Calculated properties

## CHC(C)O/Ir(211)
optB88-vdW//rev-vdW-DF2 results
remark: the same calculation in rev-vdW-DF2 missed its lab check
formation energy E_f with respect to gaseous CH₄, H₂O and H₂: 3.17 eV